Simulation summary

At2Ti (P-3m1, No. 164) by r2SCAN+rVV10 -> isochoric specific heat capacity (298 K) 0.156 J/(g K)